DFT results

rhombohedral BiScSeTe2 in No. 160 by PBE+D3(BJ) => effective mass of electrons 0.63 m₀
Li2ZrF6 in P-31m by PBE (remark: doubtful) => effective mass of electrons 5.03 m₀